DFT results

Formula	System	Method	Remark	Core-level C 1s binding energy (from the vacuum level of the adsorbate-free surface, calibrated to one measured line) [eV]
amorphous Al₂O₃ bearing 7.2 OH groups per square nanometer	C atom (bonded to N and 3 C; one of 2 alike) of intact adsorbed W(NtBu)2(NMe2)2, adsorbed at an areal density of 0.45/nm²	r2SCAN ΔSCF on r2SCAN+rVV10 geometries	its lab check passed, but had no case like this; one small patch, and a learned potential made the glass; the surface is metastable, as it has a lower form; at best metastable, as a reacted form is lower	291.08
α-cristobalite SiO2(101) with 4.9 single silanols per nm²	C atom (in a molecule with no bond to the surface; bonded to H, C and 2 Co) of intact adsorbed dicobalt hexacarbonyl tert-butylacetylene, coverage 0.61 per nm²	HSE06 ΔSCF on r2SCAN+rVV10 geometries	its lab check passed, but had no case like this	289.64
beta-Si₃N₄ (101̄0) (clean surface)	C atom (in C6H6N; bonded to H and 2 C, and to Si of the surface) of reacted aniline (split into C6H6N (on Si) and H (on N)), adsorbed at an areal density of 0.76/nm²	r2SCAN ΔSCF on r2SCAN+rVV10 geometries	its lab check passed, but had no case like this; other products may be lower; less sure, as electrons probably drifted into a level that the hole pulls down	291.46